Calculated properties

With MACE-MPA-0 (machine-learned potential), we obtain for Y<sub>4</sub>In<sub>2</sub>O (P2<sub>1</sub>/m, #11) an average volume per atom of 26.5 Å³ per atom.

Calculations on Zr<sub>2</sub>PtSiGe (I4/m, #87) with r²SCAN yield an average volume per atom of 17.3 Å³ per atom.

With r²SCAN, we obtain for Au<sub>6</sub>In<sub>5</sub>Bi (R32, #155) (uniaxially strained by +1.5% along [1-100]) an average volume per atom of 23.0 Å³ per atom.

With PBEsol, we obtain for Sc2TiInO6 (R3) (at 2 GPa) an average volume per atom of 11.5 Å³ per atom.